Q: What does rev-vdW-DF2 give for Ga2In2Sb3As (space group R3m, no. 160)?
A: The N(E) within ~0.2 eV of EF is 0.042 states/eV per atom.

Q: What does PBE give for CdZnAsCl (space group P-6m2, no. 187)?
A: The N(E) within ~0.2 eV of EF is 0.238 states/eV per atom and the average vF is 4.075 10⁵ m/s.

Q: What does RPBE give for Ni2SrAs2 (space group I4/mmm, no. 139) (+2% equibiaxial strain in (001))?
A: The N(E) within ~0.2 eV of EF is 0.647 states/eV per atom, the strain energy is 4.777 meV atom⁻¹ and the ⟨σ∥⟩ (tension positive) is 1.940 GPa.

Q: What does r2SCAN give for VBaS3 (space group P63/mmc, no. 194) (lattice parameters set to BaZrS3 values)?
A: The N(E) within ~0.2 eV of EF is 0.411 states/eV per atom, the spin polarisation of the electronic states near the Fermi level is 93.60 % and the largest local spin magnetic moment μ_spin is 1.218 μB.

Task: estimate the r2SCAN result for Heusler FeCo2Si (remark: doubtful).
Answer: N(E) within ~0.2 eV of EF 0.188 states/eV per atom and spin polarisation of the electronic states near the Fermi level 51.68 %

Task: estimate the WC result for Au4Ni (space group Im-3m, no. 229).
Answer: N(E) within ~0.2 eV of EF 0.693 states/eV per atom

Task: estimate the rSCAN result for Ru2PtAgAl4 (space group R-3m).
Answer: N(E) within ~0.2 eV of EF 0.561 states/eV per atom

Q: What does rVV10 give for Ga3N2As (space group P3m1)?
A: The N(E) within ~0.2 eV of EF is 0.130 states/eV per atom.

Q: What does PBEsol give for AlPtMo6 (space group Pm-3, no. 200) (ε = +2.25% along [111], all other strain components zero)?
A: The N(E) within ~0.2 eV of EF is 0.553 states/eV per atom, the strain energy is 8.636 meV atom⁻¹ and the longitudinal stress in uniaxial tension (+) or compression (−) is 8.309 GPa.

Task: estimate the r2SCAN+rVV10 result for WTaSe2Te2 (space group P-6m2, no. 187) (+1.5% equibiaxial strain in (0001)).
Answer: N(E) within ~0.2 eV of EF 0.740 states/eV per atom

Q: What does PW91 give for B2 GaRu (space group Pm-3m)?
A: The N(E) within ~0.2 eV of EF is 0.952 states/eV per atom, the average vF is 4.561 10⁵ m/s, the arithmetic mean of the Voigt and Reuss shear moduli is 89.14 GPa, the Young's modulus E in the Hill approximation is 233.1 GPa, the c11 is 294.7 GPa and the c12 is 155.3 GPa.

Task: estimate the LDA result for ordered NiGe0.5Si0.5 (space group Pmn21, no. 31) (+3% uniaxial strain parallel to [100]).
Answer: N(E) within ~0.2 eV of EF 0.247 states/eV per atom, strain energy 3.909 meV atom⁻¹ and longitudinal stress in uniaxial tension (+) or compression (−) 3.117 GPa